Task: estimate the HSE06 result for an O vacancy with added F near the interface of Al2O3 on In-terminated InAs(001) (0.4 Å into the amorphous Al2O3 from interface 1, the upper cation-terminated (001) face of InAs against Al2O3) (remark: one site in one model; includes a wider rearrangement of the stack; a lower structure may be missing; not checked against measurements).
Answer: F passivation (binding) energy vs. interstitial F at 3.4 Å depth in amorphous Al2O3, E_F − E_V = 0 in InAs, positive if bound 2.01 eV, E_B for F relative to F_i 3.4 Å into a-Al2O3 (E_F at InAs midgap, E_B > 0 bound) 2.01 eV and F binding energy (positive if bound) relative to interstitial F 3.4 Å into amorphous Al2O3, Fermi level at the CBM of InAs 2.01 eV